## NiPd2PtSi4 (P4mm), under biaxial strain of -2.4% in the (001) plane
PW91 results
remark: doubtful: the k-mesh, or the interpolation on it, may be too coarse
density of states within about 0.2 eV of the Fermi energy: 0.279 states/eV per atom

## Al2AsSbO8 (P222)
PBE+D3(BJ) results
remark: doubtful
hole eff. mass (directional harmonic avg.): 5.545 m_e

## WNb3Se8 (Cmmm), P = 6 GPa
PET-MAD-S 1.6 (machine-learned potential) results
average volume per atom: 21.7 A^3/atom

## NbTaLi2O6 (R3), under uniaxial strain of +3% in the [1-100] direction
PBEsol results
electron effective mass: 0.91 m_e